Calculated properties

Boltzmann equation in r²SCAN+U run on tetragonal TlCuO (I-4m2), temperature: 300 finished: mean width of the phonons, as a share of their frequency, at 300 K by the Boltzmann equation in r2SCAN+U = 8.89 %